ilmenite-type ZnMnO3 by r2SCAN+U → K0 192 GPa
MgNi2F6 (P-31m) by r2SCAN+U → K0 109 GPa